Computed values

ZrGeTe4 in Cmc21, temperature: 300 by HSE06+D3 → HSE06 lattice thermal conductivity κ<sub>lat</sub> in the c direction at room temperature from the phonon Boltzmann equation 3.17 W/(m·K)